1. Ni3Si (trinickel silicide) (Pm-3m), solute Au atoms, chemical-potential range limited by precipitation of the pure elements or by vacancies forming spontaneously, without other compounds as competing phases: r2SCAN meta-GGA (remark: this method missed its lab check; this route is in doubt) equilibrium activation energy of diffusion by Ni vacancies, from its most stable site (Ni-rich) 2.64 eV, equilibrium activation energy of diffusion by Ni vacancies, from its most stable site (Si-rich) 1.92 eV